Within PW91, lanthanum indium gallium oxide (La2InGaO6) (R3, no. 146) is found to have a calculated VBM–CBM gap of 3.30 eV.
Within PW91, Ta6HfSiC4 (P-6m2) (remark: doubtful: it includes the strain energy of another functional's geometry) is found to have a ΔH_f of -0.53 eV/atom.